Crystal & Space group & System & Method & Remark & Result \\
\hline
Y2NiCu3 & Pmm2 & - & DFT (r2SCAN) & - & Ni–Cu nearest-neighbor distance 2.38 angstrom; closest Cu–Cu contact distance 2.39 angstrom; Y–Ni nearest-neighbor distance 2.92 angstrom; Y–Cu nearest-neighbor distance 2.94 angstrom \\
Bi$_2$PdIrO$_8$ & P2/m, monoclinic & 193Ir Mössbauer spectrum & DFT (r2SCAN) & - & Ir IS vs. Ir metal 0.02 mm/s \\
La$_4$Ni$_2$Ga$_5$ & P2/m, monoclinic & - & DFT (r2SCAN) & - & intensity reflection coefficient at 450 nm 54 %; intensity reflection coefficient at 550 nm 57 %; intensity reflection coefficient at 633 nm 56 %; intensity reflection coefficient at 650 nm 56 % \\
ZrZnSb$_2$ & Amm2, orthorhombic & - & DFT (r2SCAN) & - & mean Zr Bader volume 15.6 Å³; mean Zn Bader volume 16.0 Å³; mean Sb Bader volume 29.2 Å³ \\
Y$_2$ScInC & P4/mmm, tetragonal & - & DFT (r2SCAN) & - & density of states at the Fermi level 0.096 per eV per atom \\
LaZnC & C2/m & - & DFT (r2SCAN) & - & V$_{zz}$(La) -10.8 ×10²¹ V/m²; η$_Q$(La) 0.38; La NQCC (absolute value) 53.6 MHz; maximum lanthanum nuclear quadrupole resonance (NQR) frequency 11.3 MHz; V$_{zz}$(Zn) -3.11 ×10²¹ V/m²; η$_Q$(Zn) 0.55 \\
Sr$_3$NbV$_2$O$_9$ & P2, monoclinic & - & r²SCAN+U shifted to the HSE06 gap & - & calculated E$_{onset}$ − E$_g$ 0.04 eV; threshold energy for direct absorption of 10 per micrometer 1.80 eV; direct absorption coefficient at 589 nm 43 per μm; ideal solar cell efficiency η (thickness L = 0.5 μm, direct absorption) 27.2 % \\
Ni$_5$Cu$_2$Al & I4/mmm, tetragonal & - & DFT (r2SCAN) & - & Ni–Al nearest-neighbor distance 2.47 angstrom; closest Ni–Ni contact distance 2.47 angstrom; Ni–Cu nearest-neighbor distance 2.49 angstrom \\
hexagonal Laves phase WBe$_2$ & - & - & DFT (r2SCAN) & - & occupation n_5d per W atom 4.8; tungsten 5d band centre (filled states only, Fermi level at zero) -2.55 eV \\
KSiF$_6$ & R$\bar{3}$m, rhombohedral & - & hybrid DFT (HSE06) & - & largest sphere-integrated F moment magnitude 0.16 μ_B \\
Co$_2$Zn$_2$B & P4/mbm, tetragonal & - & DFT (r2SCAN) & - & V$_{zz}$(Co) -4.96 ×10²¹ V/m²; η$_Q$(Co) 0.48; Co NQCC (absolute value) 50.3 MHz; maximum cobalt nuclear quadrupole resonance (NQR) frequency 10.5 MHz; V$_{zz}$(Zn) 6.96 ×10²¹ V/m²; η$_Q$(Zn) 0.81 \\
Al$_2$B$_{12}$H$_{12}$ & Fm$\bar{3}$, cubic & - & DFT (r2SCAN) & - & B–H nearest-neighbor distance 1.20 angstrom; Al–H nearest-neighbor distance 2.85 angstrom \\
C$_{10}$H$_{16}$O$_5$ & P1, triclinic & - & r²SCAN+rVV10 & - & energy offset between the first and second valence bands 0.12 eV \\
Sr$_2$NbWO$_6$ & Fm$\bar{3}$m, cubic & - & hybrid DFT (HSE06) & - & largest sphere-integrated W moment magnitude 1.10 μ_B \\
ordered Y$_3$CSe$_{0.5}$S$_{1.5}$ & C2/m, monoclinic & - & DFT (r2SCAN) & - & density of states at the Fermi level 0.27 per eV per atom \\
CaMg$_4$Ge$_2$ & P4$_2$/mnm, tetragonal & - & DFT (r2SCAN) & - & wavelength at the reflectance minimum 410 nm; R at the reflectance dip 56 % \\
BaCuSn$_2$S$_4$ & Cmcm, orthorhombic & - & DFT (r2SCAN) & - & mean Ba Bader volume 26.6 Å³; mean Cu Bader volume 13.2 Å³; mean Sn Bader volume 20.0 Å³; mean S Bader volume 27.1 Å³ \\
Na6VH8 & Fm-3m & - & DFT (r2SCAN) & - & mean net atomic charge of Na from Bader analysis 0.83 e; mean net atomic charge of V from Bader analysis 1.15 e; mean net atomic charge of H from Bader analysis -0.76 e \\
C$_6$H$_{16}$Cl$_2$N$_{12}$O & Cmc2$_1$, orthorhombic & - & hybrid DFT (HSE06) & - & calculated E$_g$ 5.6 eV \\
GaAsO$_4$ & I4$_1$md, tetragonal & - & DFT (r2SCAN) & - & mean Ga Bader volume 6.7 Å³; mean As Bader volume 6.1 Å³; mean O Bader volume 11.1 Å³ \\
RaLa$_2$CoS$_5$ & I4/mcm, tetragonal & - & DFT (r2SCAN) & - & mean Ra Bader volume 29.5 Å³; mean La Bader volume 20.4 Å³; mean Co Bader volume 12.7 Å³; mean S Bader volume 27.6 Å³ \\
LaGaO3 & P4/mbm & - & r²SCAN shifted to the HSE06 gap & - & threshold energy for direct absorption of 1 per micrometer 5.43 eV; calculated E$_{onset}$ − E$_g$ 0.71 eV; threshold energy for direct absorption of 10 per micrometer 5.96 eV; direct absorption coefficient at 589 nm 0.00 per μm; ideal solar cell efficiency η (thickness L = 0.5 μm, direct absorption) 0.0 % \\
LaYScZn & P4mm, tetragonal & - & DFT (r2SCAN) & - & calculated E$_g$ 0.0 eV \\
Al3NdBr12 & P3_121, No. 152 & - & r²SCAN+rVV10 & 4f levels left out & calculated direct band gap 3.84 eV \\